- YAgSe2 in P3m1, temperature: 900, bands: hse06, carriers: holes, doping: 19: AMSET without the carriers' screening of phonons (r2SCAN's bands fitted to HSE06's, with spin-orbit coupling) AMSET-predicted Seebeck coefficient α at n_h = 10¹⁹ cm⁻³ and T = 900 K 505 μV/K, peak thermoelectric power factor (PF) for holes calculated with AMSET at 900 K 13.6 μW/(cm K²), p-type PF_max (AMSET, best axis, 900 K) 15.7 μW/(cm K²), ratio of the maximum p-type power factor along the best axis to the worst-axis power factor at the same carrier concentration (AMSET, 900 K) 1.4, figure of merit zT at 900 K and optimal hole doping, using an assumed value of κ_l 0.71
- MgCdZn2Sb4 in P21, temperature: 900, bands: hse06, carriers: holes, doping: 19: AMSET without the carriers' screening of phonons (r2SCAN's bands fitted to HSE06's, with spin-orbit coupling) AMSET-predicted Seebeck coefficient α at n_h = 10¹⁹ cm⁻³ and T = 900 K 349 μV/K, peak thermoelectric power factor (PF) for holes calculated with AMSET at 900 K 31.9 μW/(cm K²), p-type PF_max (AMSET, best axis, 900 K) 41.2 μW/(cm K²), ratio of the maximum p-type power factor along the best axis to the worst-axis power factor at the same carrier concentration (AMSET, 900 K) 1.8, figure of merit zT at 900 K and optimal hole doping, using an assumed value of κ_l 1.41
- Ag2InGaTe2Se2 in C2, temperature: 900, bands: hse06, carriers: holes, doping: 19: AMSET without the carriers' screening of phonons (r2SCAN's bands fitted to HSE06's, with spin-orbit coupling) AMSET-predicted Seebeck coefficient α at n_h = 10¹⁹ cm⁻³ and T = 900 K 451 μV/K, peak thermoelectric power factor (PF) for holes calculated with AMSET at 900 K 12.5 μW/(cm K²), p-type PF_max (AMSET, best axis, 900 K) 13.4 μW/(cm K²), ratio of the maximum p-type power factor along the best axis to the worst-axis power factor at the same carrier concentration (AMSET, 900 K) 1.1, figure of merit zT at 900 K and optimal hole doping, using an assumed value of κ_l 0.80